| Compound | Space group | Case | Theory | Remark | Result | observed |
|---|---|---|---|---|---|---|
| Hf₇Ge₁₆SiO₄₈ | P2 | - | HSE06 | - | calculated VBM–CBM gap 5.74 eV | - |
| Li2MgHfZrN4 | R3m | - | HSE06 | - | calculated VBM–CBM gap 2.41 eV | - |
| LaAlBr6 | C2/c | - | an estimate of Ce³⁺'s light (r2SCAN+U ΔSCF and a learned potential's force constants, scaled to measurement) | - | est. Ce(III) 5d-to-4f transition energy in emission 3.38 eV | - |
| beryllium telluride | P6₃mc | (11-20) face | r2SCAN | - | ionization potential (IP) 5.62 eV | - |
| Al₂HgS₃ | P-3m1 | - | r2SCAN | - | atomic volume 22.1 A^3/atom | - |
| NbNa₃Se₄ | P-42₁c | (101) face, against: InP | r2SCAN+rVV10 | about 1.5 eV more on a face of like energy | ionization energy (IE) calculated with a semilocal XC functional 4.58 eV; semi-local DFT electron affinity (EA) 3.03 eV | - |
| Si₆Se | I-4m2 | - | r2SCAN+rVV10 | - | atomic volume 21.1 A^3/atom | - |
| NbAlMg₂O₆ | R3 | - | r2SCAN | - | G-modulus 94 GPa; E 240 GPa | - |
| ScTe | P42/mcm | - | r2SCAN+rVV10 | - | crystallographic density D_x 5.68 g/cm3; signed distance to the hull of all other phases (positive above) 68 meV atom⁻¹; cohesive energy E_c 4.65 eV per atom; D(E_F) 0.50 per eV per atom | ScTe (hexagonal, P63/mmc): density 5.65 g/cm³ (298 K) |
| CuBa₂S₃ | Immm | - | r2SCAN+rVV10 | - | enthalpy of formation -1.69 eV per atom | - |
| TlAu₃Ti₄C₂ | P-6m2 | - | r2SCAN+rVV10 | - | net magnetization 0.00 μB per atom | - |
| Th3C4Sb | I-42m | - | r2SCAN+rVV10 | - | enthalpy of formation -0.41 eV per atom | - |
| Pd₂MgTe₆ | R-3 | - | r2SCAN+rVV10 | - | atomic volume 25.9 A^3/atom | - |
| ThCeO₄ | R-3m | (0001) face | r2SCAN | - | ionization potential (IP) 6.26 eV | - |
| Mo₆KSe₂S₁₀ | P-1 | - | r2SCAN | - | atomic volume 23.8 A^3/atom | - |
| Hf₄U₂NaP₇ | P6₃/mmc | - | r2SCAN | - | crystallographic density D_x 8.43 g/cm3; signed distance to the hull of all other phases (positive above) 18 meV atom⁻¹; cohesive energy E_c 5.65 eV per atom; D(E_F) 0.39 per eV per atom | - |
| SiSe2 | Ibam | (210) surface | r2SCAN | - | specific surface energy 0.04 J/m² | - |
| MgO | Fm-3m | - | HSE06 | - | calculated VBM–CBM gap 6.68 eV | band gap 7.8 eV (direct) |
| AgAsS2 | P-1 | - | PBEsol | - | G-modulus 11 GPa; E 29 GPa | - |
| ReTi₂N₄ | P4/nmm | (001) face | PBEsol | - | work function 5.88 eV | - |
| Bi₁₂Ca₂Se₂₁ | R-3 | - | r2SCAN+rVV10 | - | calculated VBM–CBM gap 0.00 eV | - |
| Cd₅H₂F₁₂ | C2/m | - | G0W0@r2SCAN | - | calculated electronic energy gap E_g in the G0W0 approximation 6.82 eV | - |
| Al₁₀Zn₆B | R3m | (0001) face, slab: large | r2SCAN | - | meta-GGA (r2SCAN) adsorption energy for *H 0.14 eV; meta-GGA (r2SCAN) adsorption energy for *N -1.25 eV; difference in adsorption energies (H minus N) at the r²SCAN level 1.40 eV | - |
| NbNaS₂ | P6₃/mmc | (0001) face | r2SCAN | - | ionization potential (IP) 2.02 eV | - |